Calculated properties

crystal; symmetry; case; method; remark; result
gaseous SiMe(OMe); -; name: methoxo(methyl)silicon; binary-encounter-Bethe (BEB) theory on G0W0 levels//ωB97X-D3(BJ); not checked against measurements; position of the maximum in the electron ionisation cross-section 70 eV
AlOs; Pm-3m; Br bound to the Os vacancy, Br next to 8 Al and 6 Os; DFT-r2SCAN; -; "Br Bader charge -0.78 e; V_Bader(Br) 19.4 Å3"
amorphous phase of In-Ga-Zn-O with 5:1:3 cation stoichiometry; -; "metal with a share of the trapped electrons at interstitial H (charge -1; with two electrons trapped on metals)"; LAK ΔSCF on r2SCAN geometries; "not checked against measurements; a learned potential made the glass; most sites may ionize in a larger cell; most sites include a lasting rearrangement of the glass; most sites are probably less stable than at charge +1"; 1-sigma scatter of the Zn 2p core-electron binding energy shift (ΔCEBE) across 7 sites where the atom concerned is zinc 0.11 eV
clean strained-Ge (001) surface (2×1, −3.0% in-plane strain); -; neutral N atom on Ge's site, 1.20 nm² cell; r2SCAN+rVV10; -; "mean N–host bond length ⟨d⟩ at a site in the outermost atomic layer 1.91 Å; ⟨d(N–host)⟩, layer 3, between dimer rows 2.08 Å; mean host–N bond length for substitutional N in the fourth atomic layer between the dimer rows 2.11 Å; mean nitrogen–host bond length in the fourth atomic layer under a dimer row 2.06 Å; mean N-host bond distance (N in the 6th atomic layer) 2.09 Å; mean host–N bond length for substitutional N in the ninth atomic layer 2.09 Å"
Pca2_1 HfO2 (101) slab in vacuum (8 cation layers); -; polar axis c, with 2 × (OH⁻ added on the positive face and H⁺ added on the negative face) per 36 Å² cell; r2SCAN on r2SCAN+rVV10 geometries; "not checked against measurements; includes the effect of the field from its faces' net charge; the bare film is only metastable"; reaction energy relative to the bare film per pair of charges added to the surfaces, with uptake of H2O (negative if favorable) -2.262 eV
α-cristobalite SiO2(101) with 4.9 Cl per nm²; -; etch step (*O)3SiCl + HF(g) + NH3(g) → (*O)2SiClF + *OH + NH3(g) (HF breaking the Si-O back bond, with NH3 as the proton's relay), 1.63 nm² cell; r2SCAN+rVV10; this method missed its lab check on barriers; "energy barrier from the adsorbed reactants to the transition state 0.66 eV; TS energy relative to isolated reactants -0.40 eV; reverse barrier from the adsorbed products 0.20 eV"
atomic N adsorbate on the Si-terminated TaSi2 (10-12) facet; -; the most weakly bound atom of an adsorbed layer of 9.8 N atoms/nm² (10 per cell), with the others left on the surface, most stable site; rev-vdW-DF2; the layer reconstructs the surface, and other reconstructions may be lower; "height h of N above the top atoms of the bare surface 0.59 Å; nearest-neighbor N–Si distance 1.68 Å; nearest-neighbor N–Ta distance 2.27 Å; distance from N to its nearest N neighbor in the adlayer 2.53 Å; q_Bader(N) -1.95 e"
transition state for diffusion of H into the Mo/Si-terminated tetragonal MoSi2(110) surface; -; 1.9 H atoms/nm², between its most stable site up to 2.15 Å deep and that 2.15 to 4.3 Å deep; rev-vdW-DF2; -; "maximum host-atom displacement Δr_max 0.20 Å; E_strain(host) 0.45 eV"
gas-phase silylation Cu(iPr-amd) + Si2Cl6 → Cu(SiCl3) + SiCl3N(C(CH3)(NCH(CH3)2))(CH(CH3)2); -; iPr-amd: N,N'-diisopropylacetamidinate; ωB97M-V//ωB97X-D3(BJ); "not checked against measurements; the saddle lies below the separated products"; activation enthalpy ΔH‡ at 298 K for the singlet pathway from isolated reactants -134.4 kJ mol⁻¹
extra Ni atom in amorphous fluorosilicate glass (SiOF) with 7% F; -; Fermi level at mid-gap; DFT-r2SCAN; "not checked against measurements; the glass is a bond-switching model"; ground-state charge state 1 e
the reaction CHC* → C2* + H* on Si-terminated NbSi2(10-12) precovered with 11.7 Si per nm²; -; 1.53 nm² cell; rev-vdW-DF2; "this method missed its lab check on clean surfaces' barriers; the surface itself rearranges; the layer has a lower arrangement that the search missed; the barrier may be too high, as the path starts above the reactants' lowest state; a lower path, on which other bonds change too, may exist"; activation energy from the adsorbed reactant 1.96 eV
the reaction Pt(CH3)2(Cp)* → Pt(CH3)2* + (Cp)* on Si-terminated PtSi(011) (axes b < a < c); -; -; r2SCAN+rVV10//rev-vdW-DF2; "the same calculation in rev-vdW-DF2 missed its lab check; the barrier may be too low, as DFT didn't follow the whole path"; activation energy from the adsorbed reactant 0.24 eV
amorphous Y2Si2O7; -; reaction Si-O + HF → Si-F + H-O of one molecule with one Si-O bond, at one 1.57 Å bond picked for a low transition state, with the attacked Si bonded to 4 O, and the leaving O to 1 Si and 2 Y at angles of 125° and 140° to the bond; transition-state theory on r2SCAN+rVV10; "not checked against measurements; a learned potential made the glass; other bonds change too; the search is unsure in glasses with a metal; the highest of 2 saddles; includes the molecule's move from another atom, where it may react more easily; the attacked bond doesn't fully break; no tunnelling or back reaction"; "common logarithm of the rate constant in s⁻¹ at T = 400 °C, given a molecule neighboring the bond 11.3; common logarithm of the rate constant in s⁻¹ at T = 900 °C, given a molecule neighboring the bond 12.1"
gaseous Si(NMe2)3(OMe); -; name: tris(dimethylamino)(methoxy)silane; binary-encounter-Bethe (BEB) theory on G0W0 levels//ωB97X-D3(BJ); not checked against measurements; "total ionization cross section at an incident electron energy of 10 eV 0.734 Å²; total ionization cross section at an incident electron energy of 12 eV 1.85 Å²; total ionization cross section at an incident electron energy of 15 eV 4.76 Å²; total ionization cross section at an incident electron energy of 20 eV 12.1 Å²; total ionization cross section at an incident electron energy of 30 eV 23.0 Å²; total ionization cross section at an incident electron energy of 50 eV 32.0 Å²"
InGaZnO4; P2/m; Sn on Ga's site next to a vacancy of Ga, with its cations ordered, net spin 1 μB at charge -1 and 0 μB at charge -2; DFT-HSE06; one charge is never the lowest (negative U); "trap level E_t − E_v (2-/-) 1.30 eV; trap depth E_c − E_t (2-/-) 1.72 eV"
titanium monosilicide; Pnma; Sb atom occupying a Si lattice site (Sb_{Si}), rich limits set by the pure elements or spontaneous vacancies, ignoring other compounds; optB86b-vdW on r2SCAN geometries; not checked against measurements; "solution energy of Sb under Ti-rich conditions, relative to bulk Sb 0.33 eV; solution energy of Sb under Si-rich conditions, relative to bulk Sb 1.88 eV"